Computed values

DFT (r2SCAN) gives GaInSc$_2$Zr$_2$ in P-6m2 (remark: doubtful: it includes the strain energy of another functional's geometry) an enthalpy of mixing ΔH$_{mix}$ from the P-6m2 end members Sc$_4$InGa and Zr$_4$InGa of 103.9 meV atom⁻¹.